Calculated properties

| Compound | Space group | System | experiment | Theory | Remark | Electron affinity [eV] |
|---|---|---|---|---|---|---|
| BaHAt(100) surface | P4/nmm | 14.2 Å slab | - | HSEsol | - | 1.49 |
| SrSnS3(11-20) surface | R-3 | 13.6 Å slab | - | HSE | - | 4.18 |
| Al2O3 | P21/c | (001) surface, 5.0 Å film | Al2O3 (amorphous): electron affinity 3 eV | HSE12s | - | 2.49 |
| MoO2Cl2 | Pmc2_1 | 2D sheet, thickness of 2 layers | - | r²SCAN+rVV10 | - | 5.92 |
| antifluorite Mg2Ge | Fm-3m | (110) surface, 6.7 Å film | - | rSCAN | - | 4.17 |
| SrCu2Se2(10-11) surface | P-3m1 | 9.5 Å slab | - | HSE | - | 2.40 |
| Ba2Zr3O8 | C2/m | (110) surface, 5.7 Å film | - | SG4 | - | 1.37 |
| Ca2LuSbO6(11-20) surface | R-3 | 8.6 Å slab | - | GGA-PBEsol | - | 3.62 |
| Rb2SiF6(110) surface | Fm-3m | 5.9 Å slab | - | optB88-vdW | - | 1.05 |
| SnGeBi4Te8 | - | substitutional Sb impurity at the Bi site (site 1 of 2) in a sheet, Sb doping level: 12.5% | - | HSE | - | 4.18 |
| Cd5S2Te3(100) surface | Imm2 | 8.8 Å slab | - | HISS | - | 3.69 |
| NbGaF6(001) surface | Fm-3m | 13.4 Å slab | - | DFT-LDA | - | 4.80 |
| Rb2HgO2(110) surface | I4/mmm | 11.6 Å slab | - | r²SCAN+D4 | - | 1.37 |
| Cs2ZrCl4Br2(001) surface | C2/m | 12.2 Å slab | - | TM | - | 3.09 |
| Sr2HgAsSb(100) surface | Cmc2_1 | 4.6 Å slab | - | sX-LDA | - | 3.26 |
| HgZnS2 | - | slab model of the (110) surface, roughly 8 angstroms thick, using the ordered phase's crystallographic axes, outermost sulfur atoms replaced by selenium | - | N12-SX | - | 3.65 |
| Ruddlesden–Popper NaLaTiO4(100) surface | - | 9.4 Å slab | - | HSE | - | 1.43 |
| Cu2CdIn2Se5(010) surface | Cm | 4.1 Å slab | - | HSE | - | 3.70 |
| BaScCuSe3 | P21/m | (010) surface, 8.0 Å film | - | r²SCAN | - | 2.95 |
| BaSrSbI(11-20) surface | R3m | 7.3 Å slab | - | MS1 | - | 2.26 |
| GaAlSeS | P-3m1 | 2D sheet, 1 layer thick | - | DFT-LDA | doubtful | 3.78 |
| zircon ScVO4(110) surface | - | 9.6 Å slab | - | r²SCAN | - | 5.17 |
| KNaRu2O6(001) surface | C2/c | 3.4 Å slab | - | GGA-PBEsol | not the ground state; doubtful: the cells may be in different spin or electronic states, so their differences needn't come from the stated change | 3.54 |
| ZnAl2Se4 | I-42m | (101) surface, 14.6 Å film | - | BLYP | - | 3.56 |